Computed values

compound  functional  result
c-CCCHCHCH on NiAl(110) with mixed Al/Ni termination  rev-vdW-DF2  net Bader charge of the adsorbate -1.64 e; Δφ on adsorption at 0.94 nm² per adsorbate -0.21 eV; highest harmonic vibrational frequency of the adsorbate 3127 cm^-1
CH3CHC adsorption on Ru/Si-terminated CsCl-type RuSi(110)  rev-vdW-DF2  net Bader charge of the adsorbate -1.02 e; Δφ on adsorption at 0.97 nm² per adsorbate -0.36 eV; highest harmonic vibrational frequency of the adsorbate 3017 cm^-1